Within LDA, the point defect Pd$_{\mathrm{Cu}}$ in AuCoCuSn$_{3}$ (space group P$\bar{3}$m1) (1 in 6) is found to have a density of states within about 0.4 eV of the Fermi energy of 0.530 states/eV per atom.
Within PET-OMat-S (machine-learned potential), Ca$_{2}$Pd$_{6}$Si (space group R$\bar{3}$m) (remark: doubtful) is found to have a volume per atom of 17.9 Å³/atom.
IrSb$_{2}$ (space group P2$_{1}$/c) was studied in PBEsol, where its volume per atom equals 22.0 Å³/atom.
Within HSE06+D3(BJ), P substituting for S (next to 1 Ta and 2 V) in Ta2WVS8 (space group Pmm2) (1 in 16) is found to have a cell spin magnetic moment of 3 Bohr magnetons and a highest spin magnetic moment among all atomic sites of 1.403 Bohr magnetons.
K2CuSb (space group Cmcm) was studied in LDA, where its calculated maximum bandgap in the neighbourhood of the Fermi energy equals 1.032 eV and its calculated gap between the highest occupied and lowest unoccupied levels equals 1.032 eV.
Within PBEsol, a (0001) slab of TiW$_{3}$ (space group R$\bar{3}$m) (4.6 Å film) is found to have a density of states within about 0.2 eV of the Fermi energy of 1.365 states/eV per atom.
In8Al (space group I4/mmm) was studied in r2SCAN (remark: doubtful), where its density of states within about 0.2 eV of the Fermi energy equals 0.400 states/eV per atom.
Within PBEsol, the (100) surface of BaZn2Bi2 (space group I4/mmm) (10.0 Å film) is found to have a calculated bandgap energy of 0.00 eV.